With r2SCAN meta-GGA, we obtain for an added argon atom in amorphous Ta2N (in one cell, at the highest saddle of the easiest endless path, with nearby atoms Ta 2.38, Ta 2.41, Ta 2.42, N 2.52, Ta 2.56, N 2.58, N 2.73 Å away) (remark: a learned potential made the glass; no mode is imaginary here, as the unstable one also moves the host) a vibrational frequency ν_min of Ar (lowest of 3 modes, fixed host) of 184 cm^-1, a frequency of the second-lowest of the three argon vibrational modes with the host held fixed of 334 cm^-1 and a wavenumber of the highest of three localised argon modes in a rigid host of 364 cm^-1.